First-principles data

| formula | space group | case | method | remark | surface energy [J/m²] |
|---|---|---|---|---|---|
| (001)-oriented Sr₃MgIn surface | Cmcm, No. 63 | 8.7 Å film | HISS | doubtful: it includes the strain energy of another functional's geometry | 0.50 |
| (100)-oriented PdCuAsO surface | P4/nmm, No. 129 | 5.8 Å film | LDA | doubtful: it includes the strain energy of another functional's geometry | 1.09 |
| Ba3MnN3 | P63/m | (0001) surface, 13.6 Å film | PET-OMat-S (machine-learned potential) | - | 0.31 |
| (010)-oriented AgZnInTe₃ surface | Cm, No. 8 | 6.7 Å film | vdW-DF3-opt1 | doubtful: it includes the strain energy of another functional's geometry | 0.38 |
| (0001)-oriented rhombohedral europium oxyfluoride surface | - | 6.4 Å film | r2SCAN | - | 1.05 |
| (100)-oriented actinium oxybromide surface | P4/nmm, No. 129 | 4.3 Å film | HSE06 | - | 0.40 |
| CsSrCl3 | P4/mbm | (100) surface, 7.8 Å film | BLYP | - | 0.22 |
| (100)-oriented ordered GaAs₀.₅Sb₀.₅ surface | Pmn2₁, No. 31 | 6.2 Å film | PBEsol | - | 0.62 |